First-principles data

## trigonal Te (P3121), +1.2% biaxial strain in the (0001) plane
DFT-LDA results
softest optical mode frequency at q = 0 (negative if unstable): 83.72 cm⁻¹